DFT results

PBEsol run on Pb3SnSe2Te2 [Cm], (010) surface, 4.4 Å film finished: conduction band minimum below the vacuum level = 3.57 eV
MACE-MPA-0 (machine-learned potential) run on tetragonal calcium tin sulfide CaSnS2 [P4/nmm], (001) face, 11.4 Å film finished: surface energy = 0.13 J m⁻²
r2SCAN run on rhombohedral indium rhenium selenide In6ReSe7 [R3], close pair (remark: doubtful: it includes the strain energy of another functional's geometry) finished: E_int of the pair (< 0 for attraction) = -2.209 eV
r2SCAN run on triclinic indium gallium arsenide InGa2As3 [P1], Sn_In, 1 in 6 (remark: doubtful) finished: ΔE_sub = 1.04 eV
PBEsol run on hexagonal hafnium zirconium titanium nitride HfZr2TiN4 [P-6m2], W_Ti, 1 in 4 finished: density of states N(E) averaged over approximately EF ± 0.4 eV = 0.314 states/eV per atom
r2SCAN run on La8SiBi5 [I-4], neutral Si-on-Bi antisite (site 2 of 2), 28-atom cell finished: density of states N(E) averaged over approximately EF ± 0.4 eV = 0.869 states/eV per atom
PBEsol run on delta-Pd2Al3 [P-3m1], Zr_Al (6-fold site), 11.1% Zr finished: density of states N(E) averaged over approximately EF ± 0.4 eV = 0.329 states/eV per atom
PBEsol run on orthorhombic Ti4AgCu3Al4 intermetallic [Amm2], V_Cu⁰ (site 2 of 2), 36-atom cell, from the pure elements finished: formation enthalpy = 1.54 eV
HSE06 run on NaCdSbS3 [C2/c], neutral Cd vacancy (site 1 of 2), 24-atom cell, from the pure elements (remark: doubtful: it includes the strain energy of another functional's geometry) finished: formation enthalpy = 3.81 eV
r²SCAN+rVV10 run on monoclinic Y3RhPd2InSn2 [Cm] finished: density of states N(E) averaged over approximately EF ± 0.4 eV = 0.486 states/eV per atom
r2SCAN run on orthorhombic SrTaNO2 [Pmc2_1] finished: lattice constant a = 3.980 Å, cell parameter along the b axis = 5.785 Å, unit-cell edge length c = 5.776 Å, crystal density = 7.856 g cm⁻³, ⟨dNN⟩ = 2.093 Å, mean Sr–neighbor distance (12 nearest neighbors) = 2.870 Å
HSE06 run on orthorhombic WRhPt intermetallic [Imm2], (110) face, 8.9 Å film finished: density of states N(E) averaged over approximately EF ± 0.2 eV = 0.607 states/eV per atom
vdW-DF2 run on Zr4AsN2S [P-6m2], (11-20) surface, 5.1 Å film finished: workfunction = 3.94 eV
PBEsol run on monoclinic tin germanide SnGe2 [C2/m] finished: enthalpy of formation = 0.04 eV/atom
EAM (force field) run on monoclinic Mo4Pd3Pt5 intermetallic [C2] finished: shear sound speed (polycrystalline) = 1.488 km s⁻¹, θD from the mean sound velocity = 201.8 K
HSE06 run on WB [C2/c], Se substituting for B, 1 in 14 finished: ΔE_sub = 6.38 eV